Computed values

Ru(0001) fully covered with fcc-site H, N atom (in C16H40N4Ta, which has no bond to the surface; bonded to C and Ta) of reacted Ta(NtBu)(NEt2)3 (turned into C16H40N4Ta (with H from the slab, with no bond to the surface)), θ = 0.63 nm⁻² by r²SCAN ΔSCF on r²SCAN+rVV10 geometries (remark: not checked against measurements; other products may be lower; the hole is probably overscreened in this small cell; a charge-transfer final state, so the main line may lie higher) => core-level N 1s binding-energy shift (relative to N bonded to C and Ta in gaseous Ta(NtBu)(NEt2)3, after adding the adsorbate-free surface's work function) 1.40 eV, final-state (screening) part of the N 1s shift (relative to N bonded to C and Ta in gaseous Ta(NtBu)(NEt2)3, after adding the adsorbate-free surface's work function) -1.03 eV
bare Si(111), with adatoms and rest atoms (2×2), N atom (bonded to 2 H and C) of intact adsorbed aniline, coverage 0.65 per nm² by r²SCAN ΔSCF on r²SCAN+rVV10 geometries (remark: not checked against measurements; the real surface's full reconstruction is left out) => N 1s XPS chemical shift vs. N bonded to 2 H and C in gas-phase aniline (C6H5NH2) -1.07 eV, initial-state part of the N 1s shift (relative to N bonded to 2 H and C in gaseous aniline) 0.64 eV, final-state (screening) part of the N 1s shift (relative to N bonded to 2 H and C in gaseous aniline) -1.71 eV